compound & symmetry & functional & DOS at the Fermi level (SOC included) [per eV per atom] \\
\hline
Y2Au5Ga3 & Cmc21 & DFT (r2SCAN) & 0.40 \\
Ba2Ag4Zn3Sn & P-4m2 & DFT (r2SCAN) & 0.44 \\